single Ni adatom on monolayer MoS2 under 1.5% of biaxial tension / r²SCAN+rVV10 / distance to the nearest S atom (at the easiest hop's saddle) 2.02 Å / height above the clean surface's outermost atom (at the easiest hop's saddle) 1.02 Å / Bader charge (at the easiest hop's saddle) 0.40 e / magnitude of its Hirshfeld spin moment (at the easiest hop's saddle) 0.00 μB
adsorbed Mn monomer on ML 1T-HfS2 / r²SCAN+rVV10 (remark: may depend on the cell and k-mesh) / distance to the nearest S atom (at its lowest site) 2.27 Å / height above the clean surface's outermost atom (at its lowest site) 0.80 Å / Bader charge (at its lowest site) 0.98 e / magnitude of its Hirshfeld spin moment (at its lowest site) 3.91 μB
adsorbed Ru monomer on ML 1T-SnS2 / r²SCAN+rVV10 (remark: functionals disagree on its spin) / distance to the nearest S atom (at its lowest site) 2.29 Å / height above the clean surface's outermost atom (at its lowest site) 0.32 Å / Bader charge (at its lowest site) 0.36 e / magnitude of its Hirshfeld spin moment (at its lowest site) 1.16 μB